DFT results

Crystal	Space group	Method	Result
Cu5Si	Cmmm	r²SCAN	average on-site harmonic force constant for copper 113 N/m; average on-site harmonic force constant for silicon 107 N/m
CuNi2IrO6	R3	r2SCAN+U	average on-site harmonic force constant for copper 175 N/m; average on-site harmonic force constant for nickel 225 N/m; average on-site harmonic force constant for iridium 625 N/m; average on-site harmonic force constant for oxygen 200 N/m
KIO4	I41/a	r²SCAN	average on-site harmonic force constant for potassium 39 N/m; average on-site harmonic force constant for iodine 989 N/m; average on-site harmonic force constant for oxygen 236 N/m
YFe3	P63/mmc	r²SCAN	average on-site harmonic force constant for yttrium 121 N/m; average on-site harmonic force constant for iron 113 N/m
CrSn(PO4)2	P21/m	r2SCAN+U	average on-site harmonic force constant for chromium 198 N/m; average on-site harmonic force constant for tin 410 N/m; average on-site harmonic force constant for phosphorus 994 N/m; average on-site harmonic force constant for oxygen 349 N/m
GaS	R3m	r2SCAN+rVV10	average on-site harmonic force constant for gallium 170 N/m; average on-site harmonic force constant for sulfur 153 N/m
NiZnSb	F-43m	r²SCAN	average on-site harmonic force constant for nickel 121 N/m; average on-site harmonic force constant for zinc 69 N/m; average on-site harmonic force constant for antimony 145 N/m
NH4Ni(HCO2)Cl2	C2/c	r2SCAN+U+rVV10	average on-site harmonic force constant for nitrogen 1019 N/m; average on-site harmonic force constant for hydrogen 248 N/m; average on-site harmonic force constant for nickel 152 N/m; average on-site harmonic force constant for carbon 925 N/m; average on-site harmonic force constant for oxygen 435 N/m; average on-site harmonic force constant for chlorine 74 N/m
LiBaMnO3	Cmcm	r2SCAN+U	average on-site harmonic force constant for lithium 63 N/m; average on-site harmonic force constant for barium 94 N/m; average on-site harmonic force constant for manganese 339 N/m; average on-site harmonic force constant for oxygen 151 N/m
Cu6TaNbTe8	P-4m2	r2SCAN+rVV10	average on-site harmonic force constant for copper 81 N/m; average on-site harmonic force constant for tantalum 283 N/m; average on-site harmonic force constant for niobium 277 N/m; average on-site harmonic force constant for tellurium 140 N/m
Pb4Zr3TiO12	P1	r²SCAN	average on-site harmonic force constant for lead 93 N/m; average on-site harmonic force constant for zirconium 337 N/m; average on-site harmonic force constant for titanium 311 N/m; average on-site harmonic force constant for oxygen 158 N/m
Ba2Ni7F18	P-1	r2SCAN+U	average on-site harmonic force constant for barium 84 N/m; average on-site harmonic force constant for nickel 243 N/m; average on-site harmonic force constant for fluorine 117 N/m
CaSn2O3	Pnma	r2SCAN+rVV10	average on-site harmonic force constant for calcium 139 N/m; average on-site harmonic force constant for tin 205 N/m; average on-site harmonic force constant for oxygen 159 N/m
Ba2Mn2O5	Pbam	r2SCAN+U	average on-site harmonic force constant for barium 128 N/m; average on-site harmonic force constant for manganese 281 N/m; average on-site harmonic force constant for oxygen 144 N/m
Ca3B2N4	Pnnm	r²SCAN	average on-site harmonic force constant for calcium 117 N/m; average on-site harmonic force constant for boron 592 N/m; average on-site harmonic force constant for nitrogen 362 N/m
ordered Mg0.75Hg0.25Te	P-43m	r2SCAN+rVV10	average on-site harmonic force constant for magnesium 81 N/m; average on-site harmonic force constant for mercury 62 N/m; average on-site harmonic force constant for tellurium 96 N/m
Bi2(SeO4)(TeO3)2	C2/c	r²SCAN	average on-site harmonic force constant for bismuth 184 N/m; average on-site harmonic force constant for tellurium 465 N/m; average on-site harmonic force constant for selenium 906 N/m; average on-site harmonic force constant for oxygen 217 N/m
K2SnO2	P212121	r²SCAN	average on-site harmonic force constant for potassium 41 N/m; average on-site harmonic force constant for tin 264 N/m; average on-site harmonic force constant for oxygen 136 N/m
KLuS2	R-3m	r²SCAN	average on-site harmonic force constant for potassium 41 N/m; average on-site harmonic force constant for lutetium 136 N/m; average on-site harmonic force constant for sulfur 104 N/m
Ca4Sb2Te	I-42d	r2SCAN+rVV10	average on-site harmonic force constant for calcium 62 N/m; average on-site harmonic force constant for antimony 85 N/m; average on-site harmonic force constant for tellurium 65 N/m
Ba2CoWO6	Fm-3m	r2SCAN+U	average on-site harmonic force constant for barium 114 N/m; average on-site harmonic force constant for cobalt 139 N/m; average on-site harmonic force constant for tungsten 601 N/m; average on-site harmonic force constant for oxygen 187 N/m
CuAlSnS4	Imma	r²SCAN	average on-site harmonic force constant for copper 58 N/m; average on-site harmonic force constant for aluminum 127 N/m; average on-site harmonic force constant for tin 192 N/m; average on-site harmonic force constant for sulfur 148 N/m
orthorhombic Mo2C	-	r²SCAN	average on-site harmonic force constant for molybdenum 250 N/m; average on-site harmonic force constant for carbon 271 N/m
CdAs2	P41212	r2SCAN+rVV10	average on-site harmonic force constant for cadmium 88 N/m; average on-site harmonic force constant for arsenic 159 N/m